Compound	Symmetry	System	Functional	Result
Li₂GeSe₂Te	#44	-	r²SCAN	softest optical mode frequency at q = 0 (negative if unstable) 57.77 cm^-1; average electronic part of the relative permittivity 5.806; orientationally averaged refractive index in the long-wavelength limit 2.410
Bi₂Ca₂Sr₂S	#139	-	LDA	softest optical mode frequency at q = 0 (negative if unstable) 50.45 cm^-1
ordered In₀.₅Ga₀.₅Sb₀.₅P₀.₅	#129	lattice parameters set to InGaSbAs values	PET-MAD-S 1.6 (machine-learned potential)	softest optical mode frequency at q = 0 (negative if unstable) 39.09 cm^-1
In₂AgPSe₂	#119	ε_biax = +1% in the (001) plane	PET-MAD-S 1.6 (machine-learned potential)	softest optical mode frequency at q = 0 (negative if unstable) 31.71 cm^-1
rock-salt ScS	#225	ε_[001] = -1.5%, uniaxial	HSE06	softest optical mode frequency at q = 0 (negative if unstable) 323.0 cm^-1
Ga₄B₂As₃Sb₃	#156	ε_biax = +1% in the (0001) plane	N12	softest optical mode frequency at q = 0 (negative if unstable) 36.98 cm^-1
SnMg₄C₂Sb	#187	-	PET-OMAD-S (machine-learned potential)	softest optical mode frequency at q = 0 (negative if unstable) 24.78 cm^-1
Zn₈Ni	#139	-	PET-OMat-S (machine-learned potential)	softest optical mode frequency at q = 0 (negative if unstable) 83.69 cm^-1
MgSnCu3Ag	R3m	-	GGA-PBEsol	softest optical mode frequency at q = 0 (negative if unstable) 25.01 cm^-1
InGaS2	P3m1	-	PET-OMat-S+D3(BJ) (machine-learned potential)	softest optical mode frequency at q = 0 (negative if unstable) 21.95 cm^-1
Sc₅C	#166	-	HSE06	softest optical mode frequency at q = 0 (negative if unstable) 53.35 cm^-1
ScSbS₂	#1	-	GGA-PBEsol	softest optical mode frequency at q = 0 (negative if unstable) 48.91 cm^-1